DFT results

formula & system & functional & remark & O K-edge XANES onset energy at σ = 0.25 Mb [eV] & centroid energy of the O K-edge absorption spectrum between 528 and 548 eV [eV] & O K-edge XAS peak position (only peak) [eV] \\
\hline
amorphous InGaZnO4 (cooled at 3 K/ps) & O atom (neighbours Ga at 1.82 Å (which has 4 O), Zn at 2.04 Å (4 O), In at 2.15 Å (5 O); 4.0 Å from the defect) at an O vacancy (charge 0; the missing O was bonded to 2 In and 1 Zn; nearest metals Zn at 1.6 Å, In at 1.9 Å, In at 1.9 Å, Ga at 3.3 Å and Zn at 3.6 Å), 1 eV broadening, energy scale calibrated to ZnO's measured peak & r2SCAN with half a core hole & such values missed their lab check; a learned potential made the glass & 531.75 & 538.68 & 538.4 \\